Calculated properties

## RuV5Si2 [P-4m2]
PET-OMAD-S (machine-learned potential) results
stiffness matrix element C44: 105.5 GPa
ν (Hill average): 0.259
polycrystalline longitudinal sound velocity: 7.315 km/s
polycrystalline transverse sound velocity: 4.171 km/s
Debye temperature from elastic wave velocities: 593.9 K

## Zn2MgMo [P4/mmm]
PET-OMat-S (machine-learned potential) results
stiffness matrix element C44: 45.03 GPa
ν (Hill average): 0.359
polycrystalline longitudinal sound velocity: 4.338 km/s
polycrystalline transverse sound velocity: 2.035 km/s
Debye temperature from elastic wave velocities: 270.6 K

## SnZr2HfO8 [P-42m]
MACE-MPA-0 (machine-learned potential) results
stiffness matrix element C44: 21.39 GPa
ν (Hill average): 0.410
polycrystalline longitudinal sound velocity: 6.161 km/s
polycrystalline transverse sound velocity: 2.410 km/s
Debye temperature from elastic wave velocities: 359.7 K

## Zn2Au2LaB [P4/mmm]
MACE-MPA-0 (machine-learned potential) results
stiffness matrix element C44: 38.77 GPa
ν (Hill average): 0.331
polycrystalline longitudinal sound velocity: 3.749 km/s
polycrystalline transverse sound velocity: 1.884 km/s
Debye temperature from elastic wave velocities: 238.2 K

## RuTi2Hf2 [R-3m]
MACE-MPA-0 (machine-learned potential) results
stiffness matrix element C44: 51.50 GPa
ν (Hill average): 0.344
polycrystalline longitudinal sound velocity: 4.360 km/s
polycrystalline transverse sound velocity: 2.124 km/s
Debye temperature from elastic wave velocities: 271.4 K

## Al3AuY3Si2 [P-62m]
PET-OMat-S (machine-learned potential) results
stiffness matrix element C44: 67.45 GPa
ν (Hill average): 0.282
polycrystalline longitudinal sound velocity: 5.239 km/s
polycrystalline transverse sound velocity: 2.886 km/s
Debye temperature from elastic wave velocities: 353.4 K

## Mg2GeO4 [I-42m]
rigid-ion Morse (force field) results
remark: doubtful: it relaxed to a cell whose proportions differ from the given one's by over 8%
stiffness matrix element C44: 44.32 GPa
ν (Hill average): 0.390
polycrystalline longitudinal sound velocity: 5.856 km/s
polycrystalline transverse sound velocity: 2.488 km/s
Debye temperature from elastic wave velocities: 351.6 K
measured: Mg2GeO4 (olivine structure, Pnma): longitudinal speed of sound = 7.4 km/s (polycrystal, bulk density 4.028 g/cm3), transverse speed of sound = 4.22 km/s (polycrystal, bulk density 3.97 g/cm3)

## Ga3La2Ca [P4/mmm]
SevenNet-0 (machine-learned potential) results
stiffness matrix element C44: 19.09 GPa
ν (Hill average): 0.369
polycrystalline longitudinal sound velocity: 3.321 km/s
polycrystalline transverse sound velocity: 1.511 km/s
Debye temperature from elastic wave velocities: 170.6 K

## TaCaGe [P4/nmm]
PET-OMAD-S (machine-learned potential) results
stiffness matrix element C44: 41.65 GPa
ν (Hill average): 0.276

## ordered In0.6Ga0.4As0.2P0.8 [R3m]
PET-MAD-S 1.6 (machine-learned potential) results
stiffness matrix element C44: 31.63 GPa
ν (Hill average): 0.276
theoretical Vickers hardness (H_v, empirical model): 5.285 GPa
polycrystalline longitudinal sound velocity: 4.896 km/s
polycrystalline transverse sound velocity: 2.724 km/s
Debye temperature from elastic wave velocities: 312.9 K

## Cr2SrC2 [I4/mmm]
MACE-MPA-0 (machine-learned potential) results
stiffness matrix element C44: 3.94 GPa
ν (Hill average): 0.377
polycrystalline longitudinal sound velocity: 5.315 km/s
polycrystalline transverse sound velocity: 2.358 km/s
Debye temperature from elastic wave velocities: 325.3 K

## ordered Cd0.5Zn0.5SnO3 [R3]
MACE-MPA-0 (machine-learned potential) results
stiffness matrix element C44: 17.72 GPa
ν (Hill average): 0.374
polycrystalline longitudinal sound velocity: 5.127 km/s
polycrystalline transverse sound velocity: 2.302 km/s
Debye temperature from elastic wave velocities: 331.7 K